Simulation summary

polar orthorhombic (Pca21) ZrO2 with Be on 3.12% of the cation sites and compensating vacancies on 1.56% of the O sites, clamped to the polar phase's (001) plane at +2% biaxial strain, in its own lowest orientation, one quasi-random Zr31BeO63 cell / r2SCAN+rVV10 / mean Bader charge of Be 1.76 e / mean Bader charge of Zr 2.69 e / mean Bader charge of O -1.35 e